Simulation summary

* ruthenium silicide (Ru2Si) [Pnma]: GGA-PBEsol formation energy -0.4 eV/atom
* ordered Ba0.5Sr0.5O [P-6m2], 1/1 superlattice: GGA-PBEsol shear modulus (Hill average) 37.99 GPa, Young's modulus (Hill average) 98.80 GPa, Poisson's ratio (Hill average) 0.300, longitudinal speed of sound in a polycrystal 4.761 km/s, transverse speed of sound in a polycrystal 2.543 km/s, elastic Debye temperature 321.8 K
* cadmium tin selenide (CdSnSe) [Cmme]: GGA-PBEsol density of states within about 0.4 eV of the Fermi level 0.226 states/eV per atom
* intermetallic BaGaBi [P3m1]: HSE volume 34 Å³/atom